{"compound": "CeMg2Ge2(111) surface", "space_group": "P4/mmm, #123", "method": "DFT (r2SCAN)", "WF [eV]": 3.9}
{"compound": "Zn3Al(110) surface", "space_group": "I4/mmm, #139", "method": "r²SCAN+rVV10", "WF [eV]": 4.3}
{"compound": "BaRhIn2(010) surface", "space_group": "Cmcm, #63", "method": "r²SCAN+rVV10", "WF [eV]": 2.1}
{"compound": "inverse perovskite Ba3PbO(211) surface", "method": "r²SCAN+rVV10", "WF [eV]": 2.2}
{"compound": "CaRhSn2", "space_group": "Cmcm", "system": "(010) surface", "method": "r²SCAN+rVV10", "WF [eV]": 3.1}
{"compound": "LiSc2Re(110) surface", "space_group": "Fm-3m, #225", "method": "DFT (r2SCAN)", "WF [eV]": 3.7}
{"compound": "Y2MgIr2(101) surface", "space_group": "Immm, #71", "method": "DFT (r2SCAN)", "WF [eV]": 3.1}
{"compound": "LiSn3(100) surface", "space_group": "I4/mmm, #139", "method": "r²SCAN+rVV10", "WF [eV]": 4.0}
{"compound": "LiRhGa2", "space_group": "Fm-3m", "system": "(110) surface", "method": "r²SCAN+rVV10", "WF [eV]": 3.9}
{"compound": "Heusler ScAu2In(211) surface", "method": "DFT (r2SCAN)", "WF [eV]": 4.0}
{"compound": "YMg2Si2(110) surface", "space_group": "P4/mmm, #123", "method": "DFT (r2SCAN)", "WF [eV]": 3.9}
{"compound": "W2OsB2(110) surface", "space_group": "Pnnm, #58", "method": "r²SCAN+rVV10", "WF [eV]": 4.9}
{"compound": "SrCo2Ge2", "space_group": "I4/mmm", "system": "(001) surface", "method": "r²SCAN+rVV10", "WF [eV]": 1.8}
{"compound": "AlB2-type TaB2", "space_group": "P6/mmm", "system": "(11-22) surface", "method": "r²SCAN+rVV10", "WF [eV]": 4.4, "measured": "TaB2 (P6/mmm): work function 4.09 eV (298 K)"}